{"compound": "ZrCu3NiGa", "space_group": "R3m", "method": "PET-OMat-S (machine-learned potential)", "E_form [eV per atom]": -0.24}
{"compound": "MgCaLi2Br4Cl2", "space_group": "P1", "method": "PBEsol", "E_form [eV per atom]": -1.88}
{"compound": "stannite-type AZTS", "method": "LDA", "E_form [eV per atom]": -0.43}
{"compound": "CoSF", "space_group": "P3m1", "method": "rVV10", "E_form [eV per atom]": -1.17}